{"compound": "gallium bismide", "system": "(110)-oriented film, approx. thickness 9 Å, Sb instead of the outermost Bi", "method": "r2SCAN", "electron affinity [eV]": 4.13}